crystal; system; theory; remark; d33 piezoelectric coefficient [pm/V]; d31 piezoelectric coefficient [pm/V]; d15 piezoelectric coefficient [pm/V]; thin-film piezoelectric coefficient d33,f along c, substrate-clamped [pm/V]
Gd-doped wurtzite GaN with Gd on 33.3% of cation sites; fully relaxed, single Ga32Gd16N48 SQS, single domain; DFT-PBEsol; the same calculation in r2SCAN+rVV10 missed its lab check; 15.2; -7.0; -6.4; 7.70